DFT results

1. Co2CuIn (P4/mmm): LDA density of states within about 0.2 eV of the Fermi level 1.603 states/eV per atom, spin polarisation near the Fermi level -80.28 %, largest spin moment on one atom 1.402 μB
2. MgTiAg4 (Cmmm), +1.5% [100] uniaxial strain, lateral dimensions fixed: vdW-DF-cx density of states within about 0.2 eV of the Fermi level 0.505 states/eV per atom
3. Np (P4/nmm), (001) biaxial strain, ε = +3.6%: SOGGA11 density of states within about 0.2 eV of the Fermi level 2.544 states/eV per atom, mean Fermi velocity 1.781 10⁵ m/s, energy relative to the unstrained cell 58.83 meV/atom, mean in-plane stress, positive in tension 12.78 GPa
4. FePt4Zn (P4/mmm): LDA density of states within about 0.2 eV of the Fermi level 0.655 states/eV per atom, spin polarisation near the Fermi level -3.73 %, shear modulus (Hill average) 93.15 GPa, Young's modulus (Hill average) 249.4 GPa, elastic constant C11 440.6 GPa, elastic constant C12 140.6 GPa
5. NiSi2P3 (Imm2), +3% [001] uniaxial strain, lateral dimensions fixed: r2SCAN density of states within about 0.2 eV of the Fermi level 0.207 states/eV per atom, energy relative to the unstrained cell 8.752 meV/atom, uniaxial stress, positive in tension 5.519 GPa
6. Au5Ag4Bi (P3m1): HSE06 density of states within about 0.2 eV of the Fermi level 0.236 states/eV per atom
7. Nb8Re (I4/mmm), P = 4 GPa: GAM density of states within about 0.2 eV of the Fermi level 1.148 states/eV per atom
8. Ti6CSe2 (C2/m): LDA density of states within about 0.2 eV of the Fermi level 0.744 states/eV per atom
9. Ir2GaB (Cmcm): PBEsol density of states within about 0.2 eV of the Fermi level 0.279 states/eV per atom
10. Nb2Au3 (I4/mmm): WC density of states within about 0.2 eV of the Fermi level 0.695 states/eV per atom
11. NbTiSe4 (Cmmm): PBEsol density of states within about 0.2 eV of the Fermi level 0.532 states/eV per atom
12. Mn3Bi (Cmcm): r2SCAN density of states within about 0.2 eV of the Fermi level 0.407 states/eV per atom, spin polarisation near the Fermi level -4.10 %, largest spin moment on one atom 4.203 μB
13. bct Sn (I4/mmm): r²SCAN+rVV10 density of states within about 0.2 eV of the Fermi level 0.494 states/eV per atom, mean Fermi velocity 16.41 10⁵ m/s
14. RuCo4Ni5 (P3m1): AM05 density of states within about 0.2 eV of the Fermi level 1.317 states/eV per atom, spin polarisation near the Fermi level -59.39 %, largest spin moment on one atom 1.685 μB
15. V5PtC2 (Immm): PBEsol density of states within about 0.2 eV of the Fermi level 0.933 states/eV per atom
16. BaPdSn2 (Cmcm): r²SCAN+SOC density of states within about 0.2 eV of the Fermi level 0.503 states/eV per atom
17. Nb3WAl2B2 (P3m1): r2SCAN density of states within about 0.2 eV of the Fermi level 0.373 states/eV per atom
18. Hf3Ti2In3 (Immm): HSEsol+SOC density of states within about 0.2 eV of the Fermi level 0.535 states/eV per atom
19. Ti3NbMn4 (Pmmm), sheared by +2.25% between the [010] and [100] axes: PBEsol density of states within about 0.2 eV of the Fermi level 0.913 states/eV per atom, energy relative to the unstrained cell 1.072 meV/atom, shear stress 1.264 GPa
20. Y3Au2Ag3 (P-62m): SG4 density of states within about 0.2 eV of the Fermi level 0.605 states/eV per atom
21. VZnGa (P6_3/mmc), P = 6 GPa: PBEsol density of states within about 0.2 eV of the Fermi level 0.607 states/eV per atom, spin polarisation near the Fermi level 42.55 %, largest spin moment on one atom 0.897 μB, magnetocrystalline anisotropy (positive for an easy axis) -0.067 meV/atom, magnetocrystalline anisotropy per volume (positive for an easy axis) -0.811 MJ/m³, orbital moment of the most magnetic element -0.013 μB
22. TaRu5Al4 (P4/mmm): r2SCAN density of states within about 0.2 eV of the Fermi level 0.565 states/eV per atom
23. AgAl (Pm-3m): LDA density of states within about 0.2 eV of the Fermi level 0.442 states/eV per atom, mean Fermi velocity 7.784 10⁵ m/s
24. BaSrNi2Sn2 (Cm), under biaxial strain of +1.5% in the (001) plane, other dimensions fixed: PBEsol density of states within about 0.2 eV of the Fermi level 0.572 states/eV per atom, energy relative to the unstrained cell 3.825 meV/atom, mean in-plane stress, positive in tension 1.641 GPa
25. PdPtSi2 (P4mm), ε_[100] = +0.5%, uniaxial: SOGGA density of states within about 0.2 eV of the Fermi level 0.185 states/eV per atom, mean Fermi velocity 7.379 10⁵ m/s, energy relative to the unstrained cell 0.103 meV/atom, uniaxial stress, positive in tension 0.506 GPa
26. WPd6Ga (P4/mmm), (100) biaxial strain, ε = -1%: r2SCAN density of states within about 0.2 eV of the Fermi level 0.650 states/eV per atom, energy relative to the unstrained cell 2.506 meV/atom, mean in-plane stress, positive in tension -2.796 GPa
27. ZrHfSi (I4/mmm): PBEsol density of states within about 0.2 eV of the Fermi level 0.587 states/eV per atom, shear modulus (Hill average) 69.16 GPa, Young's modulus (Hill average) 177.5 GPa, elastic constant C11 187.1 GPa, elastic constant C12 136.1 GPa, elastic constant C13 72.31 GPa
28. Ta4N5 (I4/m), -1% biaxial strain in the (100) plane: r2SCAN density of states within about 0.2 eV of the Fermi level 0.165 states/eV per atom, energy relative to the unstrained cell 5.436 meV/atom, mean in-plane stress, positive in tension -7.595 GPa
29. Mg2Ni2Si3 (C2/m): mBEEF density of states within about 0.2 eV of the Fermi level 0.281 states/eV per atom
30. V2Cu3 (I4/mmm): PBEsol (remark: doubtful: the average over energy may be far from the value at the Fermi level itself, and can even change the other way) density of states within about 0.2 eV of the Fermi level 0.959 states/eV per atom
31. TaZrSTe3 (P3m1): vdW-DF3-opt2 density of states within about 0.2 eV of the Fermi level 0.659 states/eV per atom
32. MnMoFe2As4 (Pm): PBEsol density of states within about 0.2 eV of the Fermi level 0.762 states/eV per atom, spin polarisation near the Fermi level -52.39 %, largest spin moment on one atom 1.618 μB